Simulation summary

With r2SCAN+rVV10, we obtain for cubic NaIn₅Se₈ (space group F4̄3m, no. 216) a ρ_calc of 5.45 g/cm³, a signed distance to the hull of all other phases (positive above) of 28 meV atom⁻¹ and a cohesive energy (E_coh) of 3.31 eV atom⁻¹.

With r2SCAN+rVV10, we obtain for orthorhombic Cs₂Li₂ZrSe₄ (space group C222, no. 21) a ρ_calc of 4.06 g/cm³, a signed distance to the hull of all other phases (positive above) of 27 meV atom⁻¹ and a cohesive energy (E_coh) of 3.94 eV atom⁻¹.

Calculations on tetragonal ordered AgIn₀.₅Ga₀.₅Te₂ (space group I4̄, no. 82) with r2SCAN+rVV10 yield a ρ_calc of 5.95 g/cm³, a signed distance to the hull of all other phases (positive above) of 2 meV atom⁻¹ and a cohesive energy (E_coh) of 3.07 eV atom⁻¹.

Calculations on tetragonal Mg₂Pt (space group I4/mcm, no. 140) with r2SCAN meta-GGA yield a ρ_calc of 7.21 g/cm³, a cohesive energy (E_coh) of 3.77 eV atom⁻¹ and a D(E_F) of 0.234 per eV per atom.

With r2SCAN+U, we obtain for Ho2CoPa4O14 (space group P42/mnm) a ρ_calc of 8.24 g/cm³ and a signed distance to the hull of all other phases (positive above) of 114 meV atom⁻¹.

With DFT (PBE), we obtain for trigonal TaNbAs (space group P3̄m1, no. 164) a ρ_calc of 10.73 g/cm³, a signed distance to the hull of all other phases (positive above) of 318 meV atom⁻¹, a cohesive energy (E_coh) of 6.20 eV atom⁻¹ and a D(E_F) of 1.12 per eV per atom.

Calculations on monoclinic BaBiO₂Br (space group C2/m, no. 12) with vdW-DF3-opt2 yield a ρ_calc of 6.70 g/cm³ and a signed distance to the hull of all other phases (positive above) of 18 meV atom⁻¹.

Calculations on YNi3 (space group R-3m) with r2SCAN meta-GGA yield a ρ_calc of 7.79 g/cm³, a signed distance to the hull of all other phases (positive above) of -4 meV atom⁻¹, a cohesive energy (E_coh) of 4.87 eV atom⁻¹ and a D(E_F) of 0.73 per eV per atom.